The (100) surface of ThCuAsO (P4/nmm) (3.9 Å film) was studied in N12-SX (remark: doubtful: this k-mesh is coarse for a metal), where its ionization potential equals 3.65 eV.

Within hybrid DFT (HSE06), Li at the Ni position in Ni₂SiO₄ spinel (substituted fraction x = 1/8) is found to have a calculated widest gap near the Fermi level of 2.692 eV, a calculated gap between filled and empty levels of 0.000 eV, a net spin moment of the cell of 13 μB and a largest spin moment on one atom of 1.690 μB.

Within EV93, Nb substituting for Ta (next to 8 Co and 4 Ru) in Ta2Ru3Co3 (P-4m2) (1 in 8) is found to have a density of states within about 0.4 eV of the Fermi level of 1.122 states/eV per atom.

A sheet of TlCl2Br (Cm) (2 layers) was studied in HSE06+D3 (remark: doubtful), where its ionization potential equals 8.10 eV.

In the lab, undoped BaO (Fm-3m) shows a band gap of 3.9 eV. P at the O position in B8 BaO (substituted fraction x = 1/24) was studied in PBEsol0, where its calculated widest gap near the Fermi level equals 2.087 eV, its calculated gap between filled and empty levels equals 2.087 eV, its net spin moment of the cell equals 1 μB and its largest spin moment on one atom equals 0.629 μB.

tetragonal Ta₅Ru(1 1 0) surface (P4/mmm, #123) (11.3 Å thick film) was studied in HSEsol+SOC, where its density of states within about 0.2 eV of the Fermi level equals 0.644 states/eV per atom.

Within DFT (r2SCAN), a neutral Pt vacancy (site 2 of 4) in tetragonal Y₂TaPt₉ (P4/mmm, #123) (24-site supercell) is found to have a mean outward shift of the defect site's first shell of neighbours of -0.023 Å and a largest shift of a host atom of 0.124 Å.

Within DFT (r2SCAN), Al at the Ga position in cubic V₆PtGa (Pm3̄, #200) (substituted fraction x = 1/4) is found to have a substitution energy of 0.10 eV.

tetragonal Zr₅Cu₂Al(1 0 0) surface (I4/mmm, #139) (6.4 Å thick film) was studied in DFT (r2SCAN), where its work function equals 3.70 eV.

Within r2SCAN+rVV10, tetragonal SrPdAuSi₂(1 0 0) surface (I4̄m2, #119) (8.7 Å thick film) is found to have a work function of 4.00 eV.

Within r2SCAN+D3(BJ)-ATM, Ti at the Sc position (14-fold site) in tetragonal Mg₄Sc₃Ag (P4/mmm, #123) (substituted fraction x = 1/12) (remark: doubtful: the cells may be in different spin or electronic states, so their differences needn't come from the stated change) is found to have a density of states within about 0.4 eV of the Fermi level of 0.682 states/eV per atom.

The (11-20) surface of Cs2PdTeO6 (P-3m1) (12.8 Å film) was studied in DFT-PBEsol, where its surface energy equals 0.24 J/m².

Within hybrid DFT (HSE06), the (110) surface of MgAgCl3 (P21/m) (13.1 Å film) (remark: doubtful: it includes the strain energy of another functional's geometry) is found to have a surface energy of 0.18 J/m².

monoclinic Hf₃WC₄(0 1 0) surface (C2/m, #12) (6.4 Å thick film) was studied in DFT-PBEsol, where its surface energy equals 3.44 J/m².

Within HISS, a slab cut parallel to the (100) plane of RuIr₂Co (thickness ≈ 8 Å, indexed as {110} in the underlying tetragonal cell, Pt substituted for the outermost Ru) is found to have a net magnetic moment of 0.93 μB per atom.

Within hybrid DFT (HSE06), orthorhombic TaCuGe (Pnma, #62) is found to have a density of states within about 0.4 eV of the Fermi level of 0.159 states/eV per atom.

InAl4GaTe3Se3 (Cm) was studied in rev-vdW-DF2, where its energy of mixing from InGa5Te3Se3 and InAl5Te3Se3 in the Cm structure equals -2.750 meV/atom.

The (100) surface of ScHfTaO6 (P42nm) (7.2 Å film) was studied in r2SCAN+D3(BJ)-ATM, where its surface energy equals 1.53 J/m².

Within MACE-MPA-0+D3(BJ) (machine-learned potential), the (001) surface of MgH2OCl2 (Pnma) (16.9 Å film) is found to have a surface energy of 1.10 J/m².

Within DFT-PBEsol, I at the S position in orthorhombic KNaS (Pnma, #62) (substituted fraction x = 1/8) is found to have a substitution energy of 1.47 eV.

Within DFT (r2SCAN), orthorhombic Mg₃RhGa₂ (Immm, #71) is found to have a lattice constant a of 3.265 Å, a lattice constant b of 4.369 Å, a lattice constant c of 15.02 Å, a density of 4.888 g/cm³, a mean distance to the nearest neighbour of 2.646 Å and a shortest distance between two atoms of 2.524 Å.

hexagonal Ca₂MgRh₃(101̄0) surface (P6₃/mmc, #194) (4.7 Å thick film) was studied in DFT-PBEsol, where its density of states within about 0.2 eV of the Fermi level equals 1.147 states/eV per atom.

Fe substituting for Al (6-fold site) in Pt2Al3 (P-3m1) (1 in 18) was studied in DFT-PBEsol, where its substitution energy equals 2.11 eV.

Cr at the Ge position (site 1 of 3) in trigonal IrGe₄ (P3₁21, #152) (substituted fraction x = 1/24) was studied in DFT-PBEsol, where its density of states within about 0.4 eV of the Fermi level equals 0.309 states/eV per atom, its spin polarisation near the Fermi level equals 10.35 %, its net spin moment of the cell equals 2.966 μB and its largest spin moment on one atom equals 2.974 μB.